{"formula": "orthorhombic ordered PbSnSe0.5STe0.5", "sg": "Pmmm", "xc": "MACE-MPA-0 (machine-learned potential)", "remark": "doubtful: the cell and its end members may not have kept one structure", "mixing energy relative to Pb2Sn2Se3Te and Pb2Sn2S3Te in the Pmmm structure [meV atom⁻¹]": 10.05}